Computed values

* Pb2ZrTiO6 (lead zirconate titanate 50/50) in Pm: DFT (LDA) (remark: doubtful: it includes the strain energy of another functional's geometry) enthalpy of mixing ΔH_mix from the P21/m end members PbTiO3 and PbZrO3 58.45 meV per atom